Computed values

2H-TaS2 (space group P63/mmc), O substituting for S, 1 in 16
functional: DFT (LDA)
remark: doubtful: the cells may differ in a second way, such as a distortion that only some of them made, so their differences needn't come from the stated change
density of states within about 0.4 eV of the Fermi level: 0.620 states/eV per atom

Nb<sub>3</sub>CN<sub>2</sub> (space group Cmc2<sub>1</sub>, orthorhombic), neutral nitrogen-on-carbon antisite defect (NC), cell size N<sub>atoms</sub> = 24
functional: revTPSS
density of states within about 0.4 eV of the Fermi level: 0.324 states/eV per atom